DFT results

Formula	System	Method	Remark	Widest Cl–Ta–N angle [deg]
gaseous TaCl4(NH2)⁻	doublet, anion of: amidotetrachlorotantalum	ωB97X-D3(BJ)	-	115
gaseous TaCl4(NEtMe)⁻	doublet, anion of: tetrachloro(ethylmethylamido)tantalum	ωB97X-D3(BJ)	-	109
gaseous TaCl4(NHtBu)⁺	doublet, cation of: (tert-butylamido)tetrachlorotantalum	ωB97X-D3(BJ)	the ion is at best metastable	131
gaseous TaCl4(NEt2)	name: tetrachloro(diethylamido)tantalum	ωB97X-D3(BJ)	-	109